monoclinic Ag2MnSb2Se6 (C2/m); DFT (r2SCAN); B0: 49 GPa
monoclinic ordered K0.4Na0.6Br (C2/m); DFT (r2SCAN); V/N: 30.7 Å³ per atom
rock-salt barium oxide, +1.5% [001]/[110] shear strain; hybrid DFT (HSE06); mean NN distance: 2.764 Å; shortest O nearest-neighbour distance: 2.764 Å; first-shell O bond distance (max.): 2.764 Å
rhombohedral In8Pt6Si (R-3); PET-MAD-S 1.6 (machine-learned potential); B0: 113 GPa
monoclinic ordered Sn0.25Si0.75O2 (C2); DFT (r2SCAN); V/N: 15.1 Å³ per atom
monoclinic CGe2Ni2Y2 (C2/m), P = 4 GPa; DFT (r2SCAN); first-shell Ge bond distance (max.): 2.408 Å; volumetric change: -3.167 %
trigonal Cl3CsNa2 (P-3m1); hybrid DFT (HSE06); average electron effective mass: 0.43 m_0
MgZnSiAl2 (I4mm), +3% uniaxial strain along [110]; DFT (PBEsol); electronic DOS in a window of about ±0.2 eV centered on the Fermi energy: 0.333 states/eV per atom; ΔE vs. the undeformed cell: 3.306 meV per atom; uniaxial stress σ (positive in tension): 2.085 GPa